Mg6IrRh2 [No. 164] by hybrid DFT (HSE06) => computed band gap 0.00 eV
wadsleyite (Mg2SiO4) by GW (G0W0 from PBEsol) => computed band gap 7.52 eV [experiment: Mg2SiO4 (forsterite, Pnma): optical gap 7.5 eV (single crystal, onset of absorption, possibly excitonic, band gap may be higher, optical transmission)]